Computed values

Formula & Symmetry & Method & CBM effective mass [m_e] \\
\hline
monoclinic ZrSi5N8 & Pm & PBE & 1.15 \\